DFT results

trigonal In2GeSTe2 (P3m1), (11-20) surface, t_film = 6.2 Å by DFT-PBEsol -> mean nearest-neighbour distance 2.684 Å, film thickness t from the outermost nuclear positions 4.726 Å, minimum nearest-neighbour distance 2.325 Å
ZrW2MoSe7S (Pm) by r2SCAN+D3(BJ) -> average volume per atom 21.2 Å^3/atom